{"compound": "C3HClS3", "space_group": "P2_1/c", "method": "TASK", "calculated Eg^dir [eV]": 2.816}
{"compound": "AlCuTi4", "space_group": "P4/mmm", "method": "vdW-DF3-opt1", "density of states within about 0.2 eV of the Fermi energy [states/eV per atom]": 0.906}
{"compound": "Pb3SnRb4Br12", "space_group": "I4/m", "method": "PBEsol", "formation energy [eV atom⁻¹]": -1.36}
{"compound": "VHfTi2N4", "space_group": "R3m", "method": "PET-OMat-S (machine-learned potential)", "remark": "without LO-TO splitting", "highest Γ-point phonon frequency [1/cm]": 574}
{"compound": "hexagonal diplatinum silicide", "system": "strained +3% in shear between [1-100] and [11-20]", "method": "r2SCAN", "density of states within about 0.2 eV of the Fermi energy [states/eV per atom]": 0.197, "strain energy [meV atom⁻¹]": 0.340, "shearing stress [GPa]": 0.288}
{"compound": "LuY3La2O9", "space_group": "P3m1", "system": "(10-10) in-plane biaxial strain of -1.6%", "method": "SevenNet-l3i5 (machine-learned potential)", "strain energy [meV atom⁻¹]": 1.312, "mean in-plane normal stress in the tension-positive convention [GPa]": -0.928}
{"compound": "gallium selenide", "space_group": "Fm-3m", "method": "LDA", "remark": "doubtful: it includes the strain energy of another functional's geometry", "total energy with respect to the I4/mmm structure [meV atom⁻¹]": 0.78}
{"compound": "VZrTiTe6", "space_group": "Cm", "system": "(001) in-plane biaxial strain of +1.6%", "method": "r²SCAN+rVV10", "density of states within about 0.2 eV of the Fermi energy [states/eV per atom]": 0.360, "spin polarization near the Fermi level [%]": 40.80, "maximum local spin moment [μ_B]": 1.893, "strain energy [meV atom⁻¹]": 2.916, "mean in-plane normal stress in the tension-positive convention [GPa]": 1.002}